Computed values

PBEsol gives GeSiN2O (space group Cm, No. 8) (-2.25% biaxial strain parallel to (100), zero out-of-plane strain) a lowest zone-center optical phonon frequency (negative if imaginary) of 210.3 cm^-1, an average electronic part of the relative permittivity of 3.764 and a long-wavelength index of refraction (isotropic average) of 1.940.